Simulation summary

According to r²SCAN, AgV2F11 (space group I4/mcm) has a VB1–VB2 splitting of 0.00 eV.
At the r²SCAN+rVV10 level, Ce1 Rb2 Se4 Sn1 (space group P2/m) shows a mean atoms-in-molecules (AIM) basin volume for Rb of 28.9 Å^3, a mean atoms-in-molecules (AIM) basin volume for Ce of 20.2 Å^3, a mean atoms-in-molecules (AIM) basin volume for Sn of 23.8 Å^3 and a mean atoms-in-molecules (AIM) basin volume for Se of 37.8 Å^3.
According to r²SCAN, As1 Co1 Mn1 (space group P6̄2m) has a mean atoms-in-molecules (AIM) basin volume for Mn of 10.8 Å^3, a mean atoms-in-molecules (AIM) basin volume for Co of 11.7 Å^3 and a mean atoms-in-molecules (AIM) basin volume for As of 16.9 Å^3.
At the r²SCAN level, Au3 In1 Mg1 (space group Cm) shows an interband contribution to ε2 at 0.5 eV of 41, an interband contribution to ε2 at 0.75 eV of 58, an interband contribution to ε2 at 1 eV of 54, an interband contribution to ε2 at 1.25 eV of 49, an interband contribution to ε2 at 1.5 eV of 40 and an interband contribution to ε2 at 2 eV of 22.
According to r²SCAN, yttrium disulfide (space group C2/m) has an elastic modulus c11 of 161 GPa, an elastic modulus c12 of 60.0 GPa, an elastic modulus c13 of 50.1 GPa, an elastic modulus c22 of 89.4 GPa, an elastic modulus c23 of 61.1 GPa and an elastic modulus c33 of 105 GPa.
At the r²SCAN level, Mg4Ag2Au3 (space group C2/m) shows a real permittivity ε′ at 633 nm of -14 and an imaginary part of the dielectric constant at a wavelength of 633 nm of 11.
At the r²SCAN level, full-Heusler Co₂HfSn shows a mean atoms-in-molecules (AIM) basin volume for Co of 14.3 Å^3, a mean atoms-in-molecules (AIM) basin volume for Hf of 13.2 Å^3 and a mean atoms-in-molecules (AIM) basin volume for Sn of 18.3 Å^3.
At the r²SCAN+rVV10 level, Ge1 Sb1 Se1 (space group C2/m) shows a hole density-of-states effective mass of 0.54 m0, a valence-band effective DOS at room temperature of 1e+19 per cm³ and a VB1–VB2 splitting of 0.48 eV.